DFT results

| Crystal | Symmetry | Case | Theory | Remark | Calculated smallest direct gap [eV] |
|---|---|---|---|---|---|
| C2H6Cl5SeTa | Cmc21 | +2.25% shear strain between [001] and [100] | LDA | doubtful: the cell may not be fully relaxed | 2.091 |
| Ge3Si | P21/m | +2% biaxial strain in the (001) plane | HSE06 | - | 0.417 |
| SnHfS4 | C2/m | - | HSE06+D3(BJ) | - | 1.737 |
| CSe2 | P4_2/mnm | - | HSE06+D3 | - | 3.234 |